Calculated properties

| Compound | Symmetry | System | Method | Remark | Result | lab value |
|---|---|---|---|---|---|---|
| AlIn5Te3Se3 | - | sheet | GGA-PBEsol | doubtful | electron affinity 4.00 eV | - |
| CTaV | P3m1, trigonal | substitutional nitrogen on the carbon site (N_C), sublattice concentration 1/9 | GGA-PBE | - | electronic DOS in a window of about ±0.4 eV centered on the Fermi energy 0.487 states/eV per atom | - |
| AlBNP | P3m1 | (11-20) surface, 6.3 Å film | MS2 | - | electron affinity 3.16 eV | - |
| gallium monoarsenide(110) slab | - | 10.0-Å-thick slab | r²SCAN | - | electron affinity 4.16 eV | electron affinity = 4.07 eV (single crystal, (110) face, photoelectric threshold minus gap) |